Simulation summary

MACE-MPA-0 (machine-learned potential) gives V2W3C2N3 (space group P-6m2, No. 187) a volume per atom of 9.6 Å³ per atom.

vdW-DF-cx predicts that LiMgLaPd2 (space group I-4m2, No. 119) (+1.6% [100] uniaxial strain) has a volume per atom of 20.3 Å³ per atom.

PBEsol gives ordered Sr0.75Ca1.25As (space group C2, No. 5) (under +3.38% shear between [010] and [001]) (remark: without LO-TO splitting) a highest-frequency Γ mode without LO–TO splitting of 218 1/cm.

PET-MAD-S 1.6+D3(BJ) (machine-learned potential) gives MgAs3P (space group Pc) an aggregate shear-wave velocity V_S of 2.837 km/s and a Debye temperature from elastic wave velocities of 334.9 K.